When an O vacancy holding one H in amorphous InGaZnO4 of low density (5.53 g/cm³) (charge +1, with H bonded to In at 1.82 Å, In at 1.95 Å, and 2.85 Å from the nearest O) is calculated with DFT-r2SCAN (remark: a learned potential made the glass; this method's wavenumbers just missed their lab check), the highest harmonic wavenumber of H is 1578 cm-1 and the Bader charge of H is -0.41 e.